Formula	System	Theory	Remark	ε(-1/-2) − E$_{VBM}$ (orthorhombic HfO$_{2}$) [eV]
O interstitial near the o-HfO$_{2}$(100)/a-SiO$_{2}$ interface	site in a-SiO$_{2}$ at 1.2 Å from interface no. 1, bound to 2 O in the +2 state and to 1 Hf plus 1 Si in the -2 state	r2SCAN meta-GGA	one site in one model; a metastable level in HSE06; not converged with the cell's size; the same calculation in HSE06 missed its lab check	1.50